crystal; space group; case; theory; result
tetragonal ordered ZnSn0.5Ge0.5N2; I-4; -; r²SCAN; softest optical mode frequency at q = 0 (negative if unstable) 155.3 cm-1
NbMo4Si; Amm2; +2% uniaxial strain along [001], other dimensions held; PET-OMat-S (machine-learned potential); softest optical mode frequency at q = 0 (negative if unstable) 79.48 cm-1
rhombohedral Ni4O8Sr; R-3m; -; MACE-MPA-0 (machine-learned potential); softest optical mode frequency at q = 0 (negative if unstable) 79.81 cm-1
rhombohedral Cl6GaIn2Na; R-3; -; r²SCAN; "softest optical mode frequency at q = 0 (negative if unstable) 37.76 cm-1; average high-frequency dielectric constant 3.704; orientationally averaged refractive index in the long-wavelength limit 1.925; ne − no 0.051"
monoclinic Al4MoTi3; C2/m; -; PET-OMAD-S (machine-learned potential); softest optical mode frequency at q = 0 (negative if unstable) 117.7 cm-1
MgPt2Zn3; P6/mmm; -; r²SCAN; softest optical mode frequency at q = 0 (negative if unstable) 49.19 cm-1
orthorhombic AsCaMgPSr; Cmc21; -; MACE-MPA-0 (machine-learned potential); softest optical mode frequency at q = 0 (negative if unstable) 75.90 cm-1
BaTa2O6; P-31m; -3% biaxial strain in the (11-20) plane; GGA-PBEsol; "softest optical mode frequency at q = 0 (negative if unstable) 29.13 cm-1; average high-frequency dielectric constant 4.107; orientationally averaged refractive index in the long-wavelength limit 2.026"
hexagonal Al3AuGe2Y3; P-62m; -; GGA-PBEsol; "softest optical mode frequency at q = 0 (negative if unstable) 71.09 cm-1; e-ph resistivity at 300 K (I ∥ ab) 65.10 μΩ cm; c-axis electron-phonon resistivity at 300 K 132.3 μΩ cm; electron-phonon coupling constant λ 0.759; 300 K electron mean free path 3.071 nm"
tetragonal ordered TiSi0.5Ge0.5O4; I-4m2; -; r²SCAN; "softest optical mode frequency at q = 0 (negative if unstable) 134.3 cm-1; average high-frequency dielectric constant 5.442; orientationally averaged refractive index in the long-wavelength limit 2.333; ne − no -0.012"
monoclinic Al2Ga4N4PSb; Cm; under biaxial strain of +3% in the (100) plane, other dimensions fixed; r²SCAN; softest optical mode frequency at q = 0 (negative if unstable) 98.21 cm-1
trigonal AlAs2Ga2Sb; P3m1; -; GGA-PBEsol; "softest optical mode frequency at q = 0 (negative if unstable) 46.45 cm-1; mean κ_lat (T = 300 K) 20.66 W/mK; lattice thermal conductivity perpendicular to the c axis at 300 K 22.08 W/mK; κL,c(300 K) 17.83 W/mK; isotropic average of the lattice thermal conductivity tensor at 300 K in the absence of isotopic disorder 21.03 W/mK"